Computed values

crystal & space group & system & functional & remark & result \\
\hline
amorphous In-Ga-Zn-O (In:Ga:Zn = 2:1:3) & - & O atom (bonded to 2 In and 1 Zn; 3.13 Å from the defect) at an O vacancy holding one H (charge +1; as H on metal; the missing O was bonded to 3 In; nearest metals In at 2.1 Å, In at 2.2 Å, In at 2.6 Å, Ga at 2.7 Å and Ga at 3.2 Å) & DFT-r2SCAN & such values missed their lab check; a learned potential made the glass & nuclear quadrupole coupling constant C_Q of ¹⁷O 3.08 MHz; quadrupolar asymmetry 0.77 \\
amorphous InZnO_x (In/Zn = 2/1) & - & In atom (with a share of the trapped electrons; neighbours O at 2.05, 2.12 and 2.35 Å; nearest metal In at 2.77 Å; 2.67 Å from the defect) at interstitial H (charge -1; as a hydroxyl; nearest metals Zn at 2.4 Å, Zn at 2.5 Å, In at 2.7 Å, In at 2.8 Å and In at 3.0 Å) & LAK ΔSCF on r2SCAN geometries & not checked against measurements; a learned potential made the glass; metals trap two of the electrons, and in HSE06 such forms are almost never as stable as charge +1; includes a lasting rearrangement of the glass; without the cell's charged background, about 0.2 eV higher per unit of positive charge & E$_B$(In 3d) − ⟨E$_B$(In 3d, defect-free film)⟩ -0.01 eV \\
fluorinated monoclinic ZrO2(-111), with 18.0 F per nm² & - & reaction Zr* + CO(g) → Zr(CO)* at a top Zr atom (originally bonded to 6 F; already out on the surface, 6.4 Å from its lattice site), in a rebuilt form of the surface, 1.33 nm² cell & r2SCAN+rVV10 & not checked against measurements; a state may be metastable; the surface has many rebuilt forms, and lower ones may exist; the surface is metastable, as it has a lower form & reaction energy for uptake of the ligand -0.58 eV \\
grain-boundary diffusion of W along the (11$\bar{2}$3)[1$\bar{1}$00] symmetric tilt boundary of hcp Ru & - & - & RPBE & the same calculation in r2SCAN missed its lab check; may depend on the cell's width & energy barrier for W interstitial or interstitialcy migration along [11$\bar{2}$$\bar{2}$] 1.45 eV \\
MoN & Pnma & Cr migration by the vacancy mechanism, on Mo's site, paired with a vacancy of Mo, axes b < c < a & DFT-r2SCAN & - & Bader charge on Cr at the saddle point 1.36 e; local magnetic moment on Cr in the transition state 1.70 μB; relaxation volume at the saddle point -4.2 Å³; minimum Cr-N distance at the transition state 2.03 angstrom; minimum Cr-Mo distance at the transition state 2.41 angstrom \\
H$_2$ on rhodium(111) with a Me-amd precoverage of 2.5 per nm² & - & 1.57 nm² cell, Me-amd: N,N'-dimethylacetamidinate & optB88-vdW//rev-vdW-DF2 & the same calculation in rev-vdW-DF2 missed its lab check on clean surfaces; it may split as it lands; the clean surface's cell may differ in width & change in adsorption energy relative to the clean surface (positive = weaker binding) 0.10 eV \\
diffusion of the pair of substitutional Si and a vacancy on Rh sites along the Σ3 (111)[1-10] symmetric tilt grain boundary in CsCl-type RhAl & - & - & DFT-r2SCAN & not checked against measurements & segregation energy relative to the same defect in bulk RhAl (negative = favourable) -2.98 eV \\
W incorporated on an interfacial Sc lattice site in a commensurate Al$_3$Sc(111)/Ti(0001) heterostructure & - & 0.87 nm² of interface per solute atom, supercell with 1:4 surface cells, rotation angle 0°, in-plane strains in Ti of -1.6% and -1.6% & DFT-r2SCAN & this method missed its lab check; an idealized interface, with no sites tried inside the Ti; the conductor would break within itself first & Rice-Wang change in work of separation per solute atom, solute on the Ti fracture surface (negative if embrittling) 4.25 eV; ΔW$_{sep}$ per unit area, solute staying with the Ti slab on separation 0.78 J m⁻² \\
monoclinic HfO$_2$ & - & (W$_{Hf}$–V$_{Hf}$) defect complex, total spin moment of 1 μB in the +1 charge state and 0 μB in the 0 charge state, with a metastable structure in the 0 charge state & DFT-r2SCAN & one charge is never the lowest (negative U); such energies were too low in their lab check & photon energy of vertical emission on electron capture at charge +1, if radiative 2.12 eV \\
bare tetragonal W2N(001), of the β-Mo2N type & - & ordered monolayer of the thiol C18H38S (R-SH → RS* + ½ H2, R = octadecyl), 3.64 molecules per nm², 2 per cell & optB88-vdW on rev-vdW-DF2 geometries & this kind of calculation missed its lab check; such changes were mostly too negative; noisy by about 0.05 eV & work function shift ΔΦ on coating -0.65 eV \\
amorphous Ga-Zn oxide (Ga:Zn = 2:1) & - & Ga atom (bonded to 4 O; 3.67 Å from the defect) at an O vacancy holding two H (charge +2; as one H on metal and a hydroxyl; the missing O was bonded to 2 Ga and 1 Zn; nearest metals Ga at 1.8 Å, Ga at 1.9 Å, Zn at 3.2 Å, Ga at 3.4 Å and Ga at 3.5 Å) & DFT-r2SCAN & such values missed their lab check; a learned potential made the glass & ⁷¹Ga C_Q -16.0 MHz; quadrupolar asymmetry 0.36 \\
InGaZnO$_4$ & P2/m, no. 10 & (V$_{O}$–V$_{O}$) defect complex, Ga and Zn ordered in rows, charge +1, spin 1/2, on the O site with 3 In and 1 Zn at a mean 2.12 Å and the O site with 3 In and 1 Zn at a mean 2.12 Å, about C2h symmetry, nucleus: Zn with 4 O at 1.93 to 2.17 Å, 3.75 Å from the atom with the most spin, mean of 2 alike & DFT-HSE06 & this charge is never the stable one; the isotropic part lacks core polarization & a$_{iso}$(⁶⁷Zn) 17.1 MHz; axial hyperfine parameter b(⁶⁷Zn) (where A∥ = a + 2b) 2.08 MHz \\